Simulation summary

With r2SCAN+rVV10, we obtain for the reaction Ge2H6(g) + H* → GeH3* + GeH4(g) (exchange with a surface group; the molecule's Ge atom gives one of its own H atoms to the leaving group, and takes the surface's) at a surface Sn atom next to Ge on H-covered Ge(001)-2×1 (2.56 nm² cell) a transition-state interatomic distance of the Ge–Sn bond made in the reaction of 4.58 Å, a TS bond distance Ge-H, shorter of the two bonds formed in the reaction of 2.08 Å, a distance between Ge and H at the transition state, the longer of two bonds the reaction forms of 3.19 Å, a TS bond length of the Ge–Ge bond that is cleaved of 2.67 Å, a R(Ge-H) in the transition-state geometry, bond broken of 1.58 Å and a R(Sn-H) in the transition-state geometry, bond broken of 1.72 Å.